According to RPBE + harmonic transition-state theory on rescaled rev-vdW-DF2 geometries and vibrations, B migration toward the Si-terminated (10-12) face of NbSi2 from below (1.0 B/nm², most stable site at 2.15–4.3 Å depth → most stable site at depth ≤ 2.15 Å) (remark: not checked against measurements; the saddle leads to a state with a displaced host atom) has a log10 of the rate coefficient in 1/s at 200 °C of -0.1, a log10 of the rate coefficient in 1/s at 300 °C of 2.3 and a log10 of the rate coefficient in 1/s at 400 °C of 3.9. According to r2SCAN, PtAl2 (Fm-3m) (fluorite phase, relaxed tensile test along [100], constant confining pressure of 8 GPa, σ and ε referenced to the hydrostatically compressed crystal) (remark: past the first instability in r2SCAN) has a Cauchy stress at 25% tensile strain of 23.1 GPa, a Cauchy stress at 27.5% tensile strain of 25.8 GPa, a Cauchy stress at 30% tensile strain of 28.7 GPa, a Cauchy stress at 32.5% tensile strain of 31.9 GPa, a Cauchy stress at 35% tensile strain of 34.8 GPa and a Cauchy stress at 37.5% tensile strain of 37.3 GPa. At the r2SCAN+rVV10 level, a free-standing (100) film of 8 cation layers cut from tetragonal (P42/nmc) HfO2 (indexed on a 3.6 × 3.6 × 5.2 Å cell, with 1 × (O replaced by 2 F) on each face per 37 Å² cell) (remark: not checked against measurements; it may have no barrier to the lower form; only metastable) shows a cation interlayer relaxation Δd_1,2 vs. bulk (counted from the surface inward, top and bottom averaged) of -17.3 %, a cation interlayer relaxation Δd_2,3 vs. bulk (counted from the surface inward, top and bottom averaged) of 12.1 %, a cation interlayer relaxation Δd_3,4 vs. bulk (counted from the surface inward, top and bottom averaged) of -6.5 % and a cation interlayer relaxation Δd_4,5 vs. bulk (counted from the surface inward, top and bottom averaged) of 5.9 %. According to rev-vdW-DF2, Rh(acac)(CO)2* → Rh(acac)(CO)* + CO* on the Rh(100) surface (acac: acetylacetonate) (remark: this method puts whole depositions too far uphill) has a ΔEr (each adsorbed species calculated separately) of -0.08 eV. At the r2SCAN on HSE06 geometries level, the aluminum-boron pair (Al_Si–B_Si) in hafnon (HfSiO4) (charge -1, spin 1/2, about Cs symmetry, nucleus: Hf with 8 O at 2.08 to 2.36 Å, 2.36 Å from the atom with the most spin) shows a site spin magnetisation (Voronoi-cell integration) of -0.010 electrons. At the HSE06 on r2SCAN+rVV10 geometries level, (Y, Nb) co-doped monoclinic HfO2 (P21/c) with 6.25% Y and 6.25% Nb on the cation sites (in-plane cell vectors of the polar phase's (001) plane scaled by 0% biaxial strain, own orientation of lowest energy, one special quasi-random Hf28Y2Nb2O64 cell) (remark: not checked against measurements) shows a relative energy with respect to the ferroelectric Pca2_1 film of -50.3 meV per formula unit. At the RPBE on rescaled r2SCAN geometries level, an interstitial argon atom (Ar_i) in ScAl (Pm-3m) (p(Ar) = 1 bar, compound formation neglected) (remark: not checked against measurements) shows a log₁₀ ceq (dissolved Ar atoms per host atom, T = 100 °C) of -109.6, a log₁₀ ceq (dissolved Ar atoms per host atom, T = 400 °C) of -63.7 and a log₁₀ ceq (dissolved Ar atoms per host atom, T = 800 °C) of -42.4. At the r2SCAN+rVV10 level, sphalerite-type GaN with Be and Zr occupying 25% and 25% of the cation sublattice, respectively (fully relaxed Ga24Be12Zr12N48 supercell, one special quasi-random structure) (remark: not checked against measurements) shows an a-axis lattice constant of 4.495 Å. According to RPBE on r2SCAN+rVV10 geometries, one Re atom on free-standing monolayer 1T-HfSe2 with two Se vacancies, one in each face and as close as they can be (remark: the same calculation in r2SCAN+rVV10 missed its lab check; may not be converged; the empty opening is metastable) has a binding energy at the most stable site, relative to the free atom (positive = bound) of 4.82 eV, a transition-state energy relative to the isolated atom, for passage through the sheet of -3.78 eV, an energy at the most stable site relative to an adatom on the pristine sheet of -1.56 eV and a transition-state energy for passing through the sheet, relative to an adatom on the pristine sheet of -0.53 eV. At the HISS level, (V_O + N) near the interface of GaN(0001) with overlying Al2O3 (depth 0.8 Å in a-Al2O3 from interface 1 with the Ga face (0001) of GaN) (remark: one site in one model; a lower structure may be missing; not checked against measurements) shows a final-minus-initial energy of the passivation reaction, exchanging atoms with molecular N2, at EF = Ev + Eg/2 of GaN of 0.19 eV and a NH3-based passivation reaction energy with 3/2 H2 by-product (negative if exothermic), Fermi energy at mid-gap of GaN of 1.42 eV. At the HSE06 on r2SCAN geometries level, an O atom (bonded to 3 Ga; to 4 Ga without the defect; 3.94 Å from the defect) at two interstitial H from a split H2 (charge 0; as one H on metal and a hydroxyl; the metals nearest to either H are Ga at 1.6 Å, Ga at 2.4 Å, Ga at 2.5 Å, Zn at 2.8 Å and Ga at 3.0 Å) in amorphous Ga-Zn oxide (Ga:Zn = 5:1) (remark: such values missed their lab check; a learned potential made the glass) shows a C_Q (e²qQ/h) of ¹⁷O of 4.42 MHz. According to r2SCAN+rVV10, the ligand transfer Cl* + Zn(C2H5)2 → C2H5* + ZnCl(C2H5), which hands C2H5 to a top Pd atom (originally bonded to 4 Cl) on α-PdCl2(110) surface (cell area 1.55 nm²) (remark: not checked against measurements) has an adsorption energy before reaction (negative if bound) of -0.74 eV, a reaction energy from the separated reactants to the separated products of -0.29 eV, a reaction energy from the separated reactants to the adsorbed products, before desorption of -1.17 eV and a desorption energy of the volatile product of 0.87 eV. At the PBEsol (partly with r2SCAN force constants) + T-matrix and Boltzmann transport level, an interstitial zinc atom (Zn_i) in AlSb (neutral defects at 1e20 cm⁻³) (remark: the same calculation in r2SCAN missed its lab check) shows a ⟨τph-def⁻¹⟩ at 0.5 THz (IFC perturbation only) of 0.098 ns⁻¹, a ⟨τph-def⁻¹⟩ at 1 THz (IFC perturbation only) of 2.9 ns⁻¹, a ⟨τph-def⁻¹⟩ at 1.5 THz (IFC perturbation only) of 66 ns⁻¹, a ⟨τph-def⁻¹⟩ at 2 THz (IFC perturbation only) of 46 ns⁻¹ and a ⟨τph-def⁻¹⟩ at 3 THz (IFC perturbation only) of 11 ns⁻¹. At the HSE06 ΔSCF on r2SCAN geometries level, a Ga atom (with a share of the trapped electrons; neighbours O at 1.86, 1.88 and 2.13 Å; nearest metal Ga at 2.58 Å; 1.56 Å from the defect) at an O vacancy holding one H (charge -1; as H on metal; the missing O was bonded to 1 In and 2 Ga; nearest metals Ga at 1.6 Å, Ga at 1.6 Å, In at 2.3 Å, In at 3.4 Å and Ga at 3.6 Å) in amorphous indium gallium oxide with an atomic In:Ga ratio of 1:1 (remark: not checked against measurements; a learned potential made the glass; metals trap two of the electrons, and in HSE06 such forms are almost never as stable as charge +1; without the cell's charged background, about 0.2 eV higher per unit of positive charge) shows a Ga 2p chemical shift in binding energy, referenced to the average of all Ga sites in the defect-free film of -0.28 eV. According to optB88-vdW//rev-vdW-DF2, the reaction Al(C2H5)2(acac)* → Al(C2H5)(acac)* + C2H5* on Al/Ru-terminated RuAl(110) (acac: acetylacetonate) (remark: the same calculation in rev-vdW-DF2 missed its lab check) has a barrier height from the adsorbed reactant to the transition state of 0.08 eV and a transition-state energy relative to the gas-phase reactant of -2.33 eV. According to LAK on r2SCAN geometries, an O atom (bonded to 2 In, 1 Ga and 1 Zn at 1.92 to 2.20 Å) in amorphous In-Ga-Zn oxide (In:Ga:Zn = 5:1:3) (defect-free, quenched sample 6) (remark: such values missed their lab check; a learned potential made the glass) has a C_Q (e²qQ/h) of ¹⁷O of -1.71 MHz. According to LC-ωPBE-D3(BJ)/SMD//B3LYP-D4, the reaction of the H2PO4⁻ anion with Al(OH)2(H2O)–OAl(OH)2(H2O) (model compound for Al2O3) that cleaves the Al–O linkage in water (3 additional explicit waters, etchant concentration 1 mol L⁻¹, via initial coordination of the entering ligand to the metal, not the lowest route located) (remark: this method missed its lab check; the metal has fewer neighbors than in many solids, so may react far more easily than its film; the metal may hold too few waters; ωB97M-V's barriers on metals are below measured ones; forms with a further bridge, which can be much lower, were left out) has a Gibbs energy of activation at 25 °C taken as the largest increase from the reactants or any preceding minimum of 32.1 kJ/mol. According to r2SCAN, rhodium diffusion by exchange with a vacancy in ZrB2 (P6/mmm) (on the Zr sublattice, in a pair with one Zr vacancy) (remark: this method missed its lab check; may not be converged with the cell's size) has an activation energy of diffusion at a fixed vacancy concentration of 4.20 eV. According to rev-vdW-DF2, the reaction Co(tmeda)Cl2* → Co(CH3N(CH3)CH2CHN(CH3)CH3)Cl2* + H* on Si-terminated CoSi2(111) precovered with 8.1 H per nm² (1.49 nm² cell, tmeda: tetramethylethylenediamine) (remark: this method missed its lab check on clean surfaces' barriers; the layer has a lower arrangement that the search missed; the barrier may be too low, as DFT didn't follow the whole path) has a transition-state energy relative to the gas-phase reactant of -0.60 eV. According to transition-state theory on PBEsol with r2SCAN+rVV10's prefactor, a single Ni adatom at a close-packed step of Pt(100) (remark: the same calculation in r2SCAN+rVV10 missed its lab check on barriers; the prefactor is assumed, and may be tenfold off) has an exchange-mediated step-descent rate per path, 25 °C of 3.8e-06 s⁻¹, an exchange-mediated step-descent rate per path, 100 °C of 0.016 s⁻¹, an exchange-mediated step-descent rate per path, 250 °C of 220 s⁻¹ and an exchange-mediated step-descent rate per path, 400 °C of 42000 s⁻¹. According to DD-RSH-CAM, a niobium-for-lithium substitution (Nb_Li) in ferroelectric LiTaO3 has a nearest-neighbour distance dNN of Nb (neighbour: O), charge +1 of 2.17 Å, an off-center distance of the Nb dopant, charge state +1 of 0.23 Å, a nearest-neighbour distance dNN of Nb (neighbour: O), charge 0 of 2.18 Å, an off-center distance of the Nb dopant, charge state 0 of 0.38 Å, a nearest-neighbour distance dNN of Nb (neighbour: O), charge -2 of 2.19 Å and an off-center distance of the Nb dopant, charge state -2 of 0.42 Å. According to rev-vdW-DF2, SiH3SiH2SiH2 adsorbed at Co/Si-terminated CoSi(100) with 3.2 nm⁻² of pre-adsorbed Me-amd (1.56 nm² cell, Me-amd: N,N'-dimethylacetamidinate) (remark: this method missed its lab check on clean surfaces; the layer has a lower arrangement that the search missed) has a formation energy relative to SiH4(g) and H2(g) of -0.68 eV. According to optB86b-vdW, a vertically stacked bilayer of SnSSe over SnS2 (SnSSe ordered S-Sn-Se from below) in AbC AbC stacking (stacking listed bottom to top, anions in uppercase, layers strained to a common in-plane lattice constant) (remark: not checked against measurements) has a potential step ΔV (upper minus lower vacuum) of 333.2 mV, an interlayer C-mode frequency (rigid-layer approximation) of 21.3 cm-1 and an interlayer breathing frequency ωLB in the rigid-layer model of 30.5 cm-1. According to PBE0-D3(BJ)/SMD//B3LYP-D4, cleavage of the Si–O bond in Si(CH3)(OH)2-OSiH3, a molecular model of low-k organosilicate glass, by aqueous H3PO4 (associative pathway, 4 additional explicit waters, etchant concentration 1 mol/L) (remark: this method missed its lab check) has a Gibbs energy of activation at 25 °C taken as the largest increase from the reactants or any preceding minimum of 72.0 kJ/mol and a log10(k_Eyring/s⁻¹) per bond at 25 °C with 1 mol/L etchant of 0.2. According to r2SCAN molecular dynamics, one impact of a neutral 25 eV Xe atom on pristine Mo(110) (perpendicular impact on a slab at 0 K, lateral offsets of 0.87 Å from an uppermost Mo and 0.84 Å from Mo lying 2.1 Å below the top, depth positive below the highest host atom) (remark: one trajectory, not a mean) has a depth of the projectile at t = 60.9 fs of -1.28 Å, a depth of the projectile at t = 104.4 fs of -0.98 Å, a depth of the projectile at t = 187.6 fs of -1.76 Å, a depth of the projectile at t = 271.6 fs of -2.93 Å, a depth of the projectile at t = 349.6 fs of -4.18 Å and a depth of the projectile at t = 421.6 fs of -5.36 Å. At the r2SCAN ΔSCF on r2SCAN+rVV10 geometries level, a C atom (in C8H12Pt; bonded to 3 H and Pt; C-Pt 2.00 Å) of reacted Pt(MeCp)Me3 (split into C9H15Pt (on N and Si) and H (on N)) on beta-Si3N4 (0001) (clean surface) (surface coverage 0.67 nm⁻²) (remark: not checked against measurements; the surface is metastable, as it has a lower form; other products may be lower) shows a core-level C 1s binding-energy shift (relative to C bonded to 3 H and Pt in gaseous Pt(MeCp)Me3) of 1.13 eV, an initial-state part of the C 1s shift (relative to C bonded to 3 H and Pt in gaseous Pt(MeCp)Me3) of 2.46 eV and a final-state (screening) part of the C 1s shift (relative to C bonded to 3 H and Pt in gaseous Pt(MeCp)Me3) of -1.33 eV. At the DD-PBE0 on HSE06 geometries level, the aluminum-tantalum pair (Al_Zr–Ta_Zr) in m-ZrO2 (charge +1, spin 1/2, about C1 symmetry, nucleus: Ta with 7 O at 1.95 to 2.26 Å, part of the defect, 4.04 Å from the atom with the most spin) (remark: a lower, rearranged state exists) shows a site spin magnetisation (Voronoi-cell integration) of 0.000 electrons. At the HSE06 (relaxed in HSE06) level, O_i in a-InGaZnO4 (at a site where it rests at charge 0 as a peroxide ion, with O bonded to Ga at 1.86 Å, and O bonded to Zn at 2.01 Å, In at 2.15 Å, Fermi level at the conduction band minimum, against ½O2) (remark: a learned potential made the glass; not checked against measurements, and a related check on crystals missed; one site in one model; includes a lasting rearrangement of the glass) shows an E_f (q = -2) of -1.52 eV. At the r2SCAN+rVV10 level, the Pt(111)/Pca2_1-Hf0.5Zr0.5O2(111)/Pt(111) junction in short circuit (6 cation planes thick, ordered alloy, fcc Pt strained to fit the film, abrupt single-domain model, polarization counted from cubic fluorite, with Si in place of all the outermost cations at its top interface, polarized away from the top interface, at the interface that the polarization points away from) (remark: not checked against measurements; an electrode reconstructed; the film became distorted at an interface; the film reconstructed here) shows a number of contacts from film O to electrode Pt, normalized by interface area of 4.4 per nm², a d_min(O_film–Pt_electrode) of 2.05 Å, a ⟨d⟩ of O(film)–Pt(electrode) contacts of 2.20 Å, a number of contacts from film Si to electrode Pt, normalized by interface area of 2.2 per nm², a d_min(Si_film–Pt_electrode) of 2.30 Å and a ⟨d⟩ of Si(film)–Pt(electrode) contacts of 2.30 Å. At the transition-state theory on RPBE with r2SCAN+rVV10's prefactor level, a lone Sn adatom at a step of Cu(100) whose edge runs along a close-packed row (remark: the same calculation in r2SCAN+rVV10 missed its lab check on barriers) shows a terrace diffusion hop rate per path at 25 °C of 160000 s⁻¹, a terrace diffusion hop rate per path at 100 °C of 4.3e+06 s⁻¹, a terrace diffusion hop rate per path at 250 °C of 1.9e+08 s⁻¹ and a terrace diffusion hop rate per path at 400 °C of 1.5e+09 s⁻¹. According to transition-state theory on HSE06-D3(BJ)//r2SCAN+rVV10, the etch step (*Ge)GeF3 → *GeF + GeF2(g) (GeF2 leaving; once the site has reacted with 2 HF) on (111) surface of germanium with every outermost atom terminated by a single hydrogen atom (in-plane cell area of 1.25 nm²) (remark: r2SCAN+rVV10 missed its lab check on barriers) has a log₁₀ k at 25 °C (barrier crossing, k in s⁻¹) of -6.1, a log₁₀ k at 250 °C (barrier crossing, k in s⁻¹) of 2.5 and a log₁₀ k at 600 °C (barrier crossing, k in s⁻¹) of 7.1. According to ωB97M-V/SMD//B3LYP-D4, aqueous Ge–Ge hydrolysis of the germanium model cluster GeH2(GeH3)–GeH3 (direct pathway with no adduct intermediate, in pure water, 2 extra water molecules treated explicitly) (remark: this method missed its lab check; ωB97M-V's barriers for Ge and SiGe are far above those from measured etch rates) has a Gibbs energy of activation at 25 °C taken as the largest increase from the reactants or any preceding minimum of 175.5 kJ/mol and a decadic logarithm of the Eyring–Polanyi rate per bond in s⁻¹ at 25 °C in neat water of -18.0.